DFT results

r²SCAN run on aluminum (Fm-3m), (311) cleavage, fracture between adjacent planes of atoms initially 1.20 Å apart (remark: not checked against measurements) finished: ideal work of separation to form two surfaces relaxed with (1×1) periodicity = 2.26 J/m^2, unrelaxed work of separation (both surfaces combined) = 2.30 J/m^2, maximum traction under rigid separation = 14.8 GPa, crack opening at the maximum of the traction–separation curve = 0.6 Å, ideal work of separation per severed bond (no relaxation) = 0.27 eV
RPBE on rescaled r2SCAN geometries run on copper (Fm-3m), (100) cleavage, fracture between adjacent planes of atoms initially 1.79 Å apart (remark: not checked against measurements) finished: ideal work of separation to form two surfaces relaxed with (1×1) periodicity = 2.49 J/m^2, unrelaxed work of separation (both surfaces combined) = 2.51 J/m^2, maximum traction under rigid separation (estimated at the r2SCAN peak-traction opening) = 18.1 GPa
PBEsol run on cobalt (P63/mmc), brittle cleavage on a (0001) plane containing an interstitial hydrogen layer, H areal density 38.25 nm⁻², i.e. 2 per 2D primitive cell, uncharged cell, interlayer spacing 1.98 Å at the cut (remark: not checked against measurements) finished: relaxed W_sep (total for the two surfaces) = 1.432 J/m^2